Computed values

According to r2SCAN on a learned potential's paths, Ni vacancy migration in Ni7Pd5 (space group C2/m) (path: the easiest that leads in all three directions) has an Em (3D) of 1.68 eV.